When the molecular N2 interstitial defect in amorphous InGaO (In/Ga = 1/1) is calculated with HSE06 (relaxed in HSE06) (remark: a learned potential made the glass; not checked against measurements; a lower hop is often missed; one hop doesn't show how mobile it is), the standard deviation over sites beside voids of the lowest single-hop barrier (charge 0, N2 moves to another place) is 1.03 eV.